rutile TiO2 with 1 In for Ti and 1 Sb for Ti in 8 formula units, lowest arrangement found, stress-free, space group Cm by DD-PBE0 on r2SCAN+rVV10 geometries (remark: not checked against measurements) -> calculated E_gap 3.4 eV
Al0.83Sc0.17N in the NaCl (B1) structure containing 12.5% indium on the metal sites, stress-free, one quasi-random Al34Sc8In6N48 cell by HSE06 on r2SCAN+rVV10 geometries (remark: this method missed its lab check) -> calculated E_gap (counting any defect levels) 3.5 eV